First-principles data

## tetragonal Ra2MnNbO6 (space group I4/mmm)
r²SCAN+U results
absolute value of the spin moment μS at the Mn site (SOC included): 3.35 μ_B